First-principles data

[DFT (r2SCAN)] monoclinic Lu₂Mo₄O₁₅ (space group P2₁/c): bulk modulus = 51 GPa
[DFT (r2SCAN)] rhombohedral Zr₂Zn₃Ga (space group R3̄m): bulk modulus = 117 GPa
[DFT (r2SCAN)] Sr2ZnP2 (space group Ibam): bulk modulus = 54 GPa
[r²SCAN+rVV10] K2CdO2 (space group Pbcn): bulk modulus = 49 GPa
[r²SCAN+rVV10] hexagonal La₂I₃Cl₃ (space group P6̄): bulk modulus = 34 GPa
[DFT (r2SCAN)] Co2MnGe (space group Cmcm): bulk modulus = 195 GPa
[r²SCAN+U] triclinic LuY₇Cr₈Te₈O₄₈ (space group P1̄): bulk modulus = 163 GPa
[DFT (r2SCAN)] hexagonal Ti₄MoC₅ (space group P6₃/mmc): bulk modulus = 284 GPa
[r²SCAN+rVV10] cubic CoScTe (space group F4̄3m): bulk modulus = 125 GPa
[DFT (PBEsol)] tetragonal ZrNbSn (space group I4/mmm): bulk modulus = 136 GPa
[DFT (PBEsol)] tetragonal Ga₂BiTe (space group P4/mmm): bulk modulus = 56 GPa
[DFT (r2SCAN)] Cu3TaTe2S2 (space group Cmm2): bulk modulus = 39 GPa
[DFT (r2SCAN)] Tm2GeS (space group I41/amd): bulk modulus = 84 GPa
[DFT (r2SCAN)] TaMnSi (space group P-62m): bulk modulus = 168 GPa
[DFT (r2SCAN)] tetragonal Mn₃Co₄Ge (space group I4/mmm): bulk modulus = 206 GPa
[DFT (r2SCAN)] Al15Ge16SbO48 (space group P312): bulk modulus = 139 GPa
[DFT (r2SCAN)] monoclinic Ba₂GeTe₂Se₂ (space group P2₁/m): bulk modulus = 27 GPa
[DFT (r2SCAN)] trigonal Ca₃Mg₂Cu₂P₄ (space group P3̄m1): bulk modulus = 71 GPa
[DFT (r2SCAN)] tetragonal Ba₂NiO₄ (space group I4/mmm): bulk modulus = 97 GPa
[DFT (r2SCAN)] monoclinic Tc₃NiP₄ (space group Pm): bulk modulus = 212 GPa
[DFT (LDA)] tetragonal PdSn₂ (space group I4₁/acd): bulk modulus = 105 GPa
[DFT (r2SCAN)] YTh5 (space group Cmmm): bulk modulus = 52 GPa
[DFT (r2SCAN)] Co19Si8B4 (space group C2): bulk modulus = 235 GPa
[DFT (r2SCAN)] tetragonal Ru₅In₂Ga₉ (space group I4/mmm): bulk modulus = 130 GPa